Computed values

* ZnHg4CdSe6 (space group Cm, no. 8): r²SCAN theoretical energy gap between occupied and unoccupied states 0.000 eV
* 2H graphite (C), neutral interstitial fluorine atom (F_i), 36-site supercell: DFT-LDA theoretical energy gap between occupied and unoccupied states 0.000 eV
* ordered W0.75Mo0.25STe (space group P3m1, no. 156): rev-vdW-DF2 theoretical energy gap between occupied and unoccupied states 0.019 eV
* ordered In0.75Ga0.25Te0.5Se0.5 (space group P3m1, no. 156), neutral antisite indium on the tellurium sublattice (In_Te) (next to 3 Ga), 32-site supercell: PBE+D3(BJ) (remark: doubtful: the moment doesn't fit the electron count, so bands are partly filled on this k-mesh) theoretical energy gap between occupied and unoccupied states 0.000 eV
* ordered In0.375Ga0.625Te0.375Se0.625 (space group P3m1, no. 156): PBE+D4 theoretical energy gap between occupied and unoccupied states 0.027 eV
* ordered KBeAs0.5P0.5 (space group P-6m2, no. 187), neutral antisite beryllium on the arsenic sublattice (Be_As), 24-site supercell: GGA-PBE theoretical energy gap between occupied and unoccupied states 0.000 eV
* ordered Ge0.25Si0.75 (space group Pmm2, no. 25), neutral silicon-site vacancy (V_Si) (site 3 of 3), 32-atom supercell under +1% (100) biaxial strain ({110} of the parent cubic lattice): GGA-PBEsol theoretical energy gap between occupied and unoccupied states 0.000 eV
* Sc2YGaN4 (space group Pmmm), Si substituting for N (next to 2 Ga, 2 Sc and 2 Y), 1 in 16: GGA-PBEsol theoretical energy gap between occupied and unoccupied states 0.000 eV
* BiSbSeTe2 (space group Pm, no. 6), arsenic incorporated on the tellurium sublattice (As_Te) (site 4 of 4), with 12.5% arsenic: optB88-vdW theoretical energy gap between occupied and unoccupied states 0.000 eV
* ordered MoS0.25Se1.75 (space group P3m1, no. 156), neutral antisite selenium on the molybdenum sublattice (Se_Mo) (site 4 of 4), 36-site supercell: HSE theoretical energy gap between occupied and unoccupied states 0.000 eV
* AlGe10Si (space group P1), far pair: GGA-PBEsol theoretical energy gap between occupied and unoccupied states 0.000 eV
* Ga5AlN3P3 (space group P3m1): r2SCAN0 theoretical energy gap between occupied and unoccupied states 0.000 eV
* AgCrSe2 (space group R3m), Co substituting for Ag, under +1% of biaxial strain in the (0001) plane, 1 in 7: AM05 (remark: doubtful) theoretical energy gap between occupied and unoccupied states 0.000 eV
* galena (PbS) (space group Fm-3m), neutral S-on-Pb antisite, 32-atom cell: DFT-LDA theoretical energy gap between occupied and unoccupied states 0.000 eV
* InSc5N6 (space group P-3m1, no. 164), silicon incorporated on the nitrogen sublattice (Si_N) (site 3 of 3), with 16.7% silicon: WC theoretical energy gap between occupied and unoccupied states 0.000 eV
* GeSi5 (space group Cmc21, no. 36), neutral silicon-site vacancy (V_Si) (site 2 of 5), 36-site supercell: GGA-PBE (remark: doubtful: the moment doesn't fit the electron count, so bands are partly filled on this k-mesh) theoretical energy gap between occupied and unoccupied states 0.000 eV
* ordered Ge0.375Si0.625 (space group Cm, no. 8), neutral silicon-site vacancy (V_Si) (site 5 of 5), 32-site supercell: r²SCAN theoretical energy gap between occupied and unoccupied states 0.000 eV
* GaSr6N5 (space group P63/mcm, no. 193): HSE theoretical energy gap between occupied and unoccupied states 1.194 eV
* AlB3N4 (space group Pm, no. 6), neutral nitrogen-site vacancy (V_N) (site 3 of 4), 32-site supercell: HSE06@PBE theoretical energy gap between occupied and unoccupied states 1.188 eV, net spin magnetisation per cell 1 μB, max. atomic spin moment m_s 0.065 μB
* GeCr2SiTe6 (space group R3), Sn substituting for Cr (site 1 of 2), 1 in 6: SCAN (remark: doubtful: the moment doesn't fit the electron count, so bands are partly filled on this k-mesh) theoretical energy gap between occupied and unoccupied states 0.000 eV
* Cd2HgS2Se (space group P3m1, no. 156), indium incorporated on the cadmium sublattice (In_Cd) (next to 3 S and 1 Se), with 25% indium: GGA-PBEsol theoretical energy gap between occupied and unoccupied states 0.000 eV
* Rb2PtI6 (space group Fm-3m), neutral I vacancy, 36-atom cell: GGA-PBEsol theoretical energy gap between occupied and unoccupied states 0.000 eV
* Al2PSb (space group R3m), neutral P vacancy, 28-atom cell: GGA-PBE theoretical energy gap between occupied and unoccupied states 0.000 eV
* ordered WSe1.25Te0.75 (space group P3m1, no. 156), phosphorus incorporated on the selenium sublattice (P_Se) (site 2 of 5), with 20% phosphorus: PBE+D3(BJ) theoretical energy gap between occupied and unoccupied states 0.000 eV
* MoWS2Te2 (space group P3m1), neutral Te vacancy (next to 3 Mo), 24-atom cell: DFT-LDA theoretical energy gap between occupied and unoccupied states 0.000 eV
* BiTe (space group P-3m1, no. 164), selenium incorporated on the tellurium sublattice (Se_Te) (site 2 of 3), with 5.56% selenium: HSE theoretical energy gap between occupied and unoccupied states 0.094 eV
* ordered Ga0.25Al0.75P0.5Sb0.5 (space group R3m, no. 160), tellurium incorporated on the phosphorus sublattice (Te_P) (next to 1 Al and 3 Ga), with 12.5% tellurium: revTPSS theoretical energy gap between occupied and unoccupied states 0.000 eV
* CuAuO (space group Cmme, no. 67), lead incorporated on the gold sublattice (Pb_Au), sublattice concentration 1/8: DFT-LDA theoretical energy gap between occupied and unoccupied states 0.000 eV
* SiGe (space group Pmma), neutral Si vacancy, 32-atom cell: AM05 theoretical energy gap between occupied and unoccupied states 0.000 eV
* Cd2Pb3S3Te2 (space group Cm, no. 8), neutral antisite lead on the tellurium sublattice (Pb_Te) (site 1 of 2), 30-site supercell: GGA-PBEsol theoretical energy gap between occupied and unoccupied states 0.000 eV
* ordered Sn0.125Ge0.875 (space group I-42m, no. 121), manganese incorporated on the tin sublattice (Mn_Sn), sublattice concentration 1/4: DFT-LDA (remark: doubtful: the moment doesn't fit the electron count, so bands are partly filled on this k-mesh) theoretical energy gap between occupied and unoccupied states 0.000 eV
* SnSi5Ge6 (space group P3m1), neutral Ge vacancy (site 5 of 6), 36-atom cell: rSCAN theoretical energy gap between occupied and unoccupied states 0.000 eV